Calculated properties

Within PBEsol, Ca2SnPb3Te6 (C2) (remark: doubtful: it relaxed to a cell whose proportions differ from the given one's by over 8%) is found to have a compression modulus of 44 GPa.
Within PBEsol, TaRuAl (Imma) is found to have a compression modulus of 224 GPa.
Within PBEsol, ordered Ta₀.₇₅Nb₀.₂₅As (C2, no. 5) is found to have a compression modulus of 188 GPa.
InSbS3 (Cmc21) was studied in PET-OMat-S+D3(BJ) (machine-learned potential) (remark: doubtful: the cell is unstable against strain in DFT), where its compression modulus equals 36 GPa.